Computed values

Nb3V2Te4 in Cm was studied in r2SCAN, where its mass per unit volume equals 7.16 g/cc, its E$_{compound}$ − E$_{competing}$ phases equals 62 meV atom⁻¹, its energy of cohesion equals 4.65 eV/atom and its DOS at E$_{F}$ equals 0.46 per eV per atom.